First-principles data

According to r2SCAN with half a core hole, an O atom (of a hydroxyl; neighbours Ga at 1.98 Å (which has 5 O), In at 2.20 Å (6 O), Zn at 2.30 Å (5 O); H at 0.969 Å; 0.97 Å from the defect) at interstitial H (charge +1; as a hydroxyl; nearest metals Zn at 2.5 Å, Ga at 2.5 Å, In at 2.6 Å, Zn at 2.6 Å and In at 2.9 Å) in amorphous InGaZnO4 (a-InGaZnO4) (remark: such values missed their lab check; a learned potential made the glass; includes a lasting rearrangement of the glass) has a ΔE_onset (O K-edge XAS, relative to the same atom without the defect) of 2.18 eV and an O K-edge absorption centroid shift relative to the same atom without the defect of 1.48 eV.

At the LAK with a full core hole on r2SCAN geometries level, an O atom (neighbours Ga at 1.91 Å (which has 5 O), Ga at 1.93 Å (5 O), In at 2.13 Å (5 O); 3.03 Å from the defect) at an O vacancy (charge 0; the missing O was bonded to 1 In and 2 Ga; nearest metals Ga at 2.0 Å, In at 2.0 Å, Ga at 2.7 Å, Ga at 3.2 Å and In at 3.5 Å) in In-Ga-O in the amorphous phase (In:Ga at. ratio 3:1) (remark: such values missed their lab check; a learned potential made the glass) shows a ΔE_onset (O K-edge XAS, relative to the same atom without the defect) of 0.24 eV and an O K-edge absorption centroid shift relative to the same atom without the defect of 0.05 eV.

According to r2SCAN with half a core hole, an O atom (neighbours Ga at 1.83 Å (which has 5 O), In at 2.10 Å (5 O), In at 2.16 Å (4 O); 3.34 Å from the defect) at an O vacancy (charge 0; the missing O was bonded to 3 In and 1 Zn; nearest metals In at 1.7 Å, In at 1.8 Å, In at 2.7 Å, Zn at 2.7 Å and In at 3.6 Å) in a-InGaZnO (In:Ga:Zn = 5:1:3) (remark: such values missed their lab check; a learned potential made the glass) has a ΔE_onset (O K-edge XAS, relative to the same atom without the defect) of -0.47 eV and an O K-edge absorption centroid shift relative to the same atom without the defect of -0.04 eV.

According to LAK with a full core hole on r2SCAN geometries, an O atom (of a hydroxyl; neighbours Zn at 2.13 Å (which has 4 O), In at 2.19 Å (6 O), In at 2.20 Å (6 O); H at 1.010 Å; 1.01 Å from the defect) at interstitial H (charge +1; as a hydroxyl; nearest metals Zn at 2.4 Å, Zn at 2.6 Å, In at 2.6 Å, In at 2.8 Å and In at 3.0 Å) in In-Zn-O in the amorphous phase (In:Zn at. ratio 1:1) (remark: such values missed their lab check; a learned potential made the glass) has a ΔE_onset (O K-edge XAS, relative to the same atom without the defect) of 1.62 eV and an O K-edge absorption centroid shift relative to the same atom without the defect of 1.34 eV.

According to LAK with a full core hole on r2SCAN geometries, an O atom (of a hydroxyl; neighbours Zn at 2.03 Å (which has 4 O), In at 2.14 Å (6 O), In at 2.44 Å (6 O); H at 0.973 Å; 0.97 Å from the defect) at interstitial H (charge +1; as a hydroxyl; nearest metals Zn at 2.4 Å, In at 2.6 Å, In at 2.6 Å, Ga at 2.9 Å and Ga at 3.0 Å) in amorphous In-Ga-Zn oxide (In:Ga:Zn = 1:2:1) (remark: such values missed their lab check; a learned potential made the glass) has a ΔE_onset (O K-edge XAS, relative to the same atom without the defect) of 1.61 eV and an O K-edge absorption centroid shift relative to the same atom without the defect of 0.76 eV.

According to r2SCAN with a full core hole, an O atom (of a hydroxyl; neighbours Zn at 2.05 Å (which has 4 O), In at 2.10 Å (6 O), In at 2.54 Å (6 O); H at 0.971 Å; 0.97 Å from the defect) at interstitial H (charge +1; as a hydroxyl; nearest metals Zn at 2.2 Å, Zn at 2.5 Å, In at 2.6 Å, In at 2.7 Å and Ga at 2.9 Å) in a-InGaZnO (In:Ga:Zn = 5:1:6) (remark: such values missed their lab check; a learned potential made the glass) has a ΔE_onset (O K-edge XAS, relative to the same atom without the defect) of 2.26 eV and an O K-edge absorption centroid shift relative to the same atom without the defect of 0.76 eV.

According to LAK with a full core hole on r2SCAN geometries, an O atom (of a hydroxyl; neighbours Ga at 1.97 Å (which has 5 O), Zn at 2.10 Å (4 O), Zn at 2.21 Å (4 O); H at 0.971 Å; 0.97 Å from the defect) at interstitial H (charge +1; as a hydroxyl; nearest metals Ga at 2.3 Å, Zn at 2.4 Å, Zn at 2.5 Å, Zn at 2.6 Å and In at 3.1 Å) in a-InGaZnO (In:Ga:Zn = 1:1:2) (remark: such values missed their lab check; a learned potential made the glass) has a ΔE_onset (O K-edge XAS, relative to the same atom without the defect) of 1.42 eV and an O K-edge absorption centroid shift relative to the same atom without the defect of 0.44 eV.

At the r2SCAN with a full core hole level, an O atom (of a hydroxyl; neighbours In at 2.29 Å (which has 6 O), In at 2.34 Å (6 O), In at 2.43 Å (6 O); H at 0.974 Å; 0.97 Å from the defect) at interstitial H (charge +1; as a hydroxyl; nearest metals In at 2.6 Å, In at 2.7 Å, In at 2.7 Å, Ga at 2.9 Å and In at 3.0 Å) in a-InGaZnO (In:Ga:Zn = 10:1:1) (remark: such values missed their lab check; a learned potential made the glass) shows a ΔE_onset (O K-edge XAS, relative to the same atom without the defect) of 2.16 eV and an O K-edge absorption centroid shift relative to the same atom without the defect of 0.74 eV.

At the LAK with a full core hole on r2SCAN geometries level, an O atom (of a hydroxyl; neighbours Zn at 1.94 Å (which has 3 O), Zn at 2.01 Å (4 O), Zn at 2.15 Å (4 O); H at 0.994 Å; 0.99 Å from the defect) at interstitial H (charge +1; as a hydroxyl; nearest metals Zn at 2.4 Å, Zn at 2.5 Å, Zn at 2.5 Å, Zn at 2.6 Å and Ga at 2.8 Å) in a-InGaZnO (In:Ga:Zn = 1:3:6) (remark: such values missed their lab check; a learned potential made the glass) shows a ΔE_onset (O K-edge XAS, relative to the same atom without the defect) of 2.30 eV and an O K-edge absorption centroid shift relative to the same atom without the defect of 1.07 eV.

According to r2SCAN with half a core hole, an O atom (neighbours In at 2.08 Å (which has 5 O), In at 2.13 Å (5 O), In at 2.38 Å (6 O), In at 2.64 Å (6 O); 3.89 Å from the defect) at an O vacancy (charge 0; the missing O was bonded to 4 In; nearest metals In at 1.8 Å, In at 2.2 Å, In at 2.9 Å, In at 3.0 Å and In at 3.1 Å) in amorphous In2O3 (remark: such values missed their lab check; a learned potential made the glass; it may ionize in a larger cell; includes a lasting rearrangement of the glass) has a ΔE_onset (O K-edge XAS, relative to the same atom without the defect) of 0.20 eV and an O K-edge absorption centroid shift relative to the same atom without the defect of -0.06 eV.

According to r2SCAN with a full core hole, an O atom (neighbours Zn at 1.90 Å (which has 3 O), Ga at 1.93 Å (5 O), In at 2.16 Å (4 O); 2.15 Å from the defect) at an O vacancy (charge +2; the missing O was bonded to 1 In and 3 Zn; nearest metals In at 1.6 Å, Zn at 2.5 Å, Zn at 2.5 Å, Zn at 2.7 Å and Ga at 3.0 Å) in amorphous In-Ga-Zn oxide (In:Ga:Zn = 1:1:4) (remark: such values missed their lab check; a learned potential made the glass) has a ΔE_onset (O K-edge XAS, relative to the same atom without the defect) of -0.55 eV and an O K-edge absorption centroid shift relative to the same atom without the defect of 0.09 eV.

At the r2SCAN with a full core hole level, an O atom (neighbours Ga at 1.87 Å (which has 4 O), Ga at 1.88 Å (4 O), Ga at 1.91 Å (3 O); 3.16 Å from the defect) at an O vacancy (charge 0; the missing O was bonded to 2 In and 1 Ga; nearest metals Ga at 1.5 Å, In at 1.7 Å, In at 2.7 Å, Ga at 3.1 Å and Ga at 3.2 Å) in In-Ga-O in the amorphous phase (In:Ga at. ratio 1:1) (remark: such values missed their lab check; a learned potential made the glass) shows a ΔE_onset (O K-edge XAS, relative to the same atom without the defect) of -0.27 eV and an O K-edge absorption centroid shift relative to the same atom without the defect of 0.21 eV.

At the r2SCAN with a full core hole level, an O atom (of a hydroxyl; neighbours In at 2.12 Å (which has 5 O), In at 2.21 Å (6 O), Zn at 2.36 Å (5 O); H at 0.984 Å; 0.98 Å from the defect) at interstitial H (charge +1; as a hydroxyl; nearest metals Ga at 2.5 Å, In at 2.5 Å, In at 2.5 Å, Zn at 2.7 Å and In at 3.3 Å) in a-InGaZnO (In:Ga:Zn = 4:1:1) (remark: such values missed their lab check; a learned potential made the glass) shows a ΔE_onset (O K-edge XAS, relative to the same atom without the defect) of 1.93 eV and an O K-edge absorption centroid shift relative to the same atom without the defect of 0.93 eV.

At the r2SCAN with a full core hole level, an O atom (neighbours Ga at 1.88 Å (which has 4 O), Ga at 1.89 Å (4 O), Ga at 1.95 Å (5 O); 1.97 Å from the defect) at an O vacancy (charge +2; the missing O was bonded to 2 Ga; nearest metals Ga at 2.4 Å, Ga at 2.7 Å, Ga at 3.0 Å, Ga at 3.3 Å and Ga at 3.5 Å) in amorphous Ga2O3 (remark: such values missed their lab check; a learned potential made the glass) shows a ΔE_onset (O K-edge XAS, relative to the same atom without the defect) of -0.24 eV and an O K-edge absorption centroid shift relative to the same atom without the defect of -0.36 eV.

According to LAK with a full core hole on r2SCAN geometries, a hydroxyl's O at interstitial H (charge +1) in a-InGaZnO (In:Ga:Zn = 3:1:2) (remark: such values missed their lab check; a learned potential made the glass; some sites include a lasting rearrangement of the glass) has an O K-edge XANES onset energy shift with respect to the same atom in the defect-free host, 16-site average of 1.99 eV, an O K-edge absorption onset shift relative to the same atom without the defect, minimum over 16 sites of 1.04 eV, a defect-induced shift of the O K-edge XAS onset for the same atom (highest of 16 sites) of 2.61 eV, a 1σ scatter of the energy shift of the O K-edge XAS onset over 16 sites of 0.37 eV, an E_onset(defect) − E_onset(defect-free) for the O K edge of the same atom, averaged over the 6 sites bound to 2 In and 1 Zn of 1.92 eV and a shift of the onset of the O K-edge absorption (relative to the same atom without the defect, mean over the 3 sites where it's bonded to 3 In) of 2.43 eV.

At the r2SCAN with a full core hole level, an O atom (neighbours In at 2.10 Å (which has 5 O), In at 2.12 Å (6 O), In at 2.12 Å (5 O); 2.23 Å from the defect) at an O vacancy (charge +2; the missing O was bonded to 3 In; nearest metals In at 2.2 Å, In at 2.2 Å, In at 2.7 Å, In at 3.4 Å and In at 3.6 Å) in a-InGaZnO (In:Ga:Zn = 3:1:1) (remark: such values missed their lab check; a learned potential made the glass; includes a lasting rearrangement of the glass) shows a ΔE_onset (O K-edge XAS, relative to the same atom without the defect) of 0.15 eV and an O K-edge absorption centroid shift relative to the same atom without the defect of -0.30 eV.

According to r2SCAN with a full core hole, an O atom (neighbours Zn at 1.97 Å (which has 4 O), Zn at 2.00 Å (4 O), Zn at 2.05 Å (4 O), Zn at 2.16 Å (4 O); 1.97 Å from the defect) at an O vacancy (charge +2; the missing O was bonded to 2 In and 2 Zn; nearest metals Zn at 1.8 Å, Zn at 2.4 Å, In at 2.6 Å, Zn at 2.6 Å and In at 2.7 Å) in In-Zn-O in the amorphous phase (In:Zn at. ratio 1:3) (remark: such values missed their lab check; a learned potential made the glass) has a ΔE_onset (O K-edge XAS, relative to the same atom without the defect) of -0.36 eV and an O K-edge absorption centroid shift relative to the same atom without the defect of -0.24 eV.

According to LAK with a full core hole on r2SCAN geometries, an O atom (neighbours Ga at 1.85 Å (which has 4 O), Ga at 1.99 Å (4 O), Zn at 1.99 Å (4 O), In at 2.37 Å (5 O); 2.45 Å from the defect) at an O vacancy (charge 0; the missing O was bonded to 2 In and 1 Ga; nearest metals In at 1.6 Å, Ga at 1.9 Å, In at 2.0 Å, Ga at 3.2 Å and Ga at 3.2 Å) in a-InGaZnO (In:Ga:Zn = 1:3:2) (remark: such values missed their lab check; a learned potential made the glass) has a ΔE_onset (O K-edge XAS, relative to the same atom without the defect) of -0.74 eV and an O K-edge absorption centroid shift relative to the same atom without the defect of -0.04 eV.